First-principles data

When ZrMn2Zn3 (space group #123) (-3% biaxial strain in the (001) plane, other dimensions held) is calculated with r2SCAN meta-GGA, the net magnetization is 0.00 μ_B/atom.